clean monoclinic ZrO2(-111) surface, O atom (bonded to 2 O, and to Zr of the surface) of intact adsorbed O3, surface concentration Γ = 0.75 nm⁻² | r2SCAN+rVV10 | smallest bond length d(O–O): 1.38 Å | max. O-O bond distance: 1.45 Å | d(O–Zr_surf): 2.70 Å | height above the topmost non-hydrogen atom of the adsorbate-free surface: 0.7 Å
α-cristobalite SiO2 (101) with silanol number α_OH = 4.9 nm⁻² (single silanols), O atom (in C5H5O3Ru; bonded to 2 O) of the adsorbed product of the step O-Ru(C5H5)* + O3 → O-Ru(C5H5O3)* (earlier: RuCp2 binds at O-H and loses Cp as CpH), surface concentration Γ = 0.61 nm⁻² | r2SCAN+rVV10 (remark: the product may have lower forms) | smallest bond length d(O–O): 1.44 Å | max. O-O bond distance: 1.45 Å | height above the topmost non-hydrogen atom of the adsorbate-free surface: 3.1 Å